Computed values

cleavage of the Ge–Si bond by aqueous F⁻ in the Ge(SiH3)2(OH)-SiH3 cluster model of SiGe, with 3 extra explicit water molecules and 1 M etchant, via an associative route
functional: LC-ωPBE-D3(BJ)/SMD//B3LYP-D4
remark: this method missed its lab check; no saddle was found, so a constrained structure stands in for it
G(TS1) − G(separated reactants) for Ge–F formation at 25 °C: 68.3 kJ mol⁻¹